Crystal & Symmetry & System & Method & Remark & Result \\
\hline
Mg2Ti4CN & P-3m1 & - & DFT (r2SCAN) & - & lattice constant a 3.076 Å; lattice constant c 14.69 Å; density 3.671 g/cm³; mean distance to the nearest neighbour 2.341 Å; shortest distance from N to its first shell of neighbours 2.086 Å; longest distance from N to its first shell of neighbours 2.086 Å \\
chromium hafnium tantalum carbide Cr3Hf2Ta3C8 & P2/m & - & BEEF-vdW & doubtful: it includes the strain energy of another functional's geometry & energy of formation -0.41 eV per atom \\
Ag2SiS3 & P2_1/c & [010] axis strained by +3%, remaining dimensions unchanged & DFT (PBEsol) & - & mean electron mass 0.23 electron masses \\
iron bismuth lead oxide FeBi2PbO6 & R3 & 29% unlike-species pairs, R3 ordering & DFT (PBEsol) & - & largest spin moment on one atom 1.650 μB \\